compound	symmetry	theory	atomic volume [Å3/atom]
LiNbSe3 (lithium niobium selenide)	R3c	DFT-PBEsol	21.5